First-principles data

an optimally tuned hybrid (PBE-based) gives CdBeTe2 (cadmium beryllium telluride) (I-42d) a tuned amount of Fock exchange in the short range of 34.9 % and a mean-square spread of the Wannier orbital chosen for optimal tuning of 3.55 Å².

an optimally tuned hybrid (PBE-based) gives La2ZnO4 (lanthanum zinc oxide) (I4/mmm) a tuned amount of Fock exchange in the short range of 22.2 % and a mean-square spread of the Wannier orbital chosen for optimal tuning of 1.65 Å².

an optimally tuned hybrid (PBE-based) predicts that TlCuPdSe5 (thallium copper palladium selenide) (P2_1/m) has a tuned amount of Fock exchange in the short range of 20.1 % and a mean-square spread of the Wannier orbital chosen for optimal tuning of 3.39 Å².

an optimally tuned hybrid (PBE-based) gives Mg5CdTe2O12 (P1) a tuned amount of Fock exchange in the short range of 29.1 % and a mean-square spread of the Wannier orbital chosen for optimal tuning of 0.88 Å².

an optimally tuned hybrid (PBE-based) predicts that CsTlSb2O4 (C2) has a tuned amount of Fock exchange in the short range of 21.4 % and a mean-square spread of the Wannier orbital chosen for optimal tuning of 1.74 Å².

an optimally tuned hybrid (PBE-based) predicts that HgGaF4 (P-1) has a tuned amount of Fock exchange in the short range of 53.1 % and a mean-square spread of the Wannier orbital chosen for optimal tuning of 2.34 Å².

an optimally tuned hybrid (PBE-based) predicts that Sr3Au2O6 (strontium gold oxide) (Pmmm) has a tuned amount of Fock exchange in the short range of 22.6 % and a mean-square spread of the Wannier orbital chosen for optimal tuning of 1.16 Å².

an optimally tuned hybrid (PBE-based) predicts that rubidium oxide (Pnma) has a tuned amount of Fock exchange in the short range of 22.3 % and a mean-square spread of the Wannier orbital chosen for optimal tuning of 1.77 Å².

an optimally tuned hybrid (PBE-based) gives Ba2ZnO2I2 (C2/m) a tuned amount of Fock exchange in the short range of 43.6 % and a mean-square spread of the Wannier orbital chosen for optimal tuning of 2.69 Å².

an optimally tuned hybrid (PBE-based) predicts that TeO2 (Fdd2) has a tuned amount of Fock exchange in the short range of 21.9 % and a mean-square spread of the Wannier orbital chosen for optimal tuning of 1.04 Å².

an optimally tuned hybrid (PBE-based) predicts that LiScIn2Cl6 (Fm-3m) has a tuned amount of Fock exchange in the short range of 56.2 % and a mean-square spread of the Wannier orbital chosen for optimal tuning of 2.11 Å².

an optimally tuned hybrid (PBE-based) predicts that BiPdNbO5 (bismuth palladium niobium oxide) (Pm) has a tuned amount of Fock exchange in the short range of 21.7 % and a mean-square spread of the Wannier orbital chosen for optimal tuning of 1.22 Å².

an optimally tuned hybrid (PBE-based) gives Ba2MgZnS4 (Cm) a tuned amount of Fock exchange in the short range of 30.7 % and a mean-square spread of the Wannier orbital chosen for optimal tuning of 2.40 Å².

an optimally tuned hybrid (PBE-based) gives Na2Pb2O3 (I213) a tuned amount of Fock exchange in the short range of 21.9 % and a mean-square spread of the Wannier orbital chosen for optimal tuning of 5.44 Å².

an optimally tuned hybrid (PBE-based) gives CsK2BiF6 (cesium potassium bismuth fluoride) (Pmmm) a tuned amount of Fock exchange in the short range of 39.5 % and a mean-square spread of the Wannier orbital chosen for optimal tuning of 0.85 Å².

an optimally tuned hybrid (PBE-based) predicts that Ba4Sb2ICl (R-3m) has a tuned amount of Fock exchange in the short range of 35.7 % and a mean-square spread of the Wannier orbital chosen for optimal tuning of 5.25 Å².

an optimally tuned hybrid (PBE-based) predicts that AlSn2TaO6 (aluminum tin tantalum oxide) (R3) has a tuned amount of Fock exchange in the short range of 45.4 % and a mean-square spread of the Wannier orbital chosen for optimal tuning of 1.97 Å².

an optimally tuned hybrid (PBE-based) gives Rb3Ga4AsBr12 (I23) a tuned amount of Fock exchange in the short range of 44.5 % and a mean-square spread of the Wannier orbital chosen for optimal tuning of 1.78 Å².

an optimally tuned hybrid (PBE-based) gives BaZrO3 (Imma) a tuned amount of Fock exchange in the short range of 23.7 % and a mean-square spread of the Wannier orbital chosen for optimal tuning of 1.49 Å².

an optimally tuned hybrid (PBE-based) gives Sr3CaNb2O9 (strontium calcium niobium oxide) (P-3c1) a tuned amount of Fock exchange in the short range of 24.0 % and a mean-square spread of the Wannier orbital chosen for optimal tuning of 1.27 Å².

an optimally tuned hybrid (PBE-based) predicts that ZrSnO4 (Pmn21) has a tuned amount of Fock exchange in the short range of 24.8 % and a mean-square spread of the Wannier orbital chosen for optimal tuning of 1.00 Å².

an optimally tuned hybrid (PBE-based) gives CsLi(NH2)2 (P6_222) a tuned amount of Fock exchange in the short range of 35.0 % and a mean-square spread of the Wannier orbital chosen for optimal tuning of 1.85 Å².

an optimally tuned hybrid (PBE-based) gives ScGa3O6 (scandium gallium oxide) (R3) a tuned amount of Fock exchange in the short range of 25.6 % and a mean-square spread of the Wannier orbital chosen for optimal tuning of 1.04 Å².

an optimally tuned hybrid (PBE-based) predicts that NaHg2ScO4 (C2/m) has a tuned amount of Fock exchange in the short range of 22.8 % and a mean-square spread of the Wannier orbital chosen for optimal tuning of 1.00 Å².

an optimally tuned hybrid (PBE-based) predicts that BaPbSi2O6 (Cmcm) has a tuned amount of Fock exchange in the short range of 30.4 % and a mean-square spread of the Wannier orbital chosen for optimal tuning of 1.22 Å².

an optimally tuned hybrid (PBE-based) predicts that demicheleite-(I) (BiSI) (Pnma) has a tuned amount of Fock exchange in the short range of 33.7 % and a mean-square spread of the Wannier orbital chosen for optimal tuning of 2.97 Å².

an optimally tuned hybrid (PBE-based) predicts that SrHfS3 (Pnma) has a tuned amount of Fock exchange in the short range of 32.7 % and a mean-square spread of the Wannier orbital chosen for optimal tuning of 2.36 Å².

an optimally tuned hybrid (PBE-based) gives chalcopyrite zinc germanium nitride a tuned amount of Fock exchange in the short range of 21.2 % and a mean-square spread of the Wannier orbital chosen for optimal tuning of 1.49 Å².

an optimally tuned hybrid (PBE-based) gives CaMg2Sb2 (calcium magnesium antimonide) (P-3m1) a tuned amount of Fock exchange in the short range of 31.0 % and a mean-square spread of the Wannier orbital chosen for optimal tuning of 4.03 Å².

an optimally tuned hybrid (PBE-based) gives β-Mg3As2 (P-3m1) a tuned amount of Fock exchange in the short range of 28.2 % and a mean-square spread of the Wannier orbital chosen for optimal tuning of 3.30 Å².

an optimally tuned hybrid (PBE-based) predicts that K3Cu3P2 (potassium copper phosphide) (R-3m) has a tuned amount of Fock exchange in the short range of 23.2 % and a mean-square spread of the Wannier orbital chosen for optimal tuning of 3.30 Å².

an optimally tuned hybrid (PBE-based) predicts that HgTaF6 (mercury tantalum fluoride) (C2/m) has a tuned amount of Fock exchange in the short range of 50.0 % and a mean-square spread of the Wannier orbital chosen for optimal tuning of 5.39 Å².